| compound | symmetry | case | theory | result | experiment |
|---|---|---|---|---|---|
| trigonal O2SY2 | - | temperature: 300 | DFT (r2SCAN) | lattice thermal conductivity in its best direction at 300 K by the Boltzmann equation in r2SCAN 17.51 W/(m K); mean lattice thermal conductivity with one isotope of each element at 300 K by the Boltzmann equation in r2SCAN 15.91 W/(m K); share of the heat-carrying phonons' scattering that is by four-phonon collisions at 300 K by the Boltzmann equation in r2SCAN 4 %; free path beyond which half of the heat is carried at 300 K by the Boltzmann equation in r2SCAN 57.6 nm | - |
| CdCsLaTe3 | Cmcm, orthorhombic | - | r2SCAN+rVV10 | mean electron mass 0.71 electron masses | - |
| K3Sc2V3O12 | P213 | - | hybrid DFT (HSE06) | calculated band gap 5.0 eV | - |
| PdTe | R3m, rhombohedral | - | DFT (r2SCAN) | density 8.55 g/cm³; energy above competing phases 5 meV/atom; cohesive energy 3.55 eV/atom; states at Fermi level 0.42 per eV per atom | PdTe (P63/mmc): cohesive energy = 626 kJ/mol (heats of formation); PdTe (kotulskite, nickeline type, P63/mmc): density = 9.18 g/cm³ |